CaMo₆S₈ (R-3)
functional: DFT-r2SCAN
mass per unit volume: 5.16 g/cm³
energy relative to competing phases: -17 meV per atom
cohesive energy per atom: 5.00 eV atom⁻¹
DOS at the Fermi level: 0.68 per eV per atom

(110)-oriented Hf₃Zn₅ surface (Cmcm)
functional: DFT-r2SCAN
electron work function: 4.36 eV

La₂NiRhO₆ (P2₁/c)
functional: r2SCAN+U
maximum on-site magnetic moment: 1.65 μB
saturation magnetisation μ_0M_s: 0.00 T
energy of the lowest non-ferromagnetic order relative to the ferromagnetic state: -3 meV per magnetic atom

Pd₃Au₇ (C2/m)
functional: DFT-r2SCAN
incompressibility: 163 GPa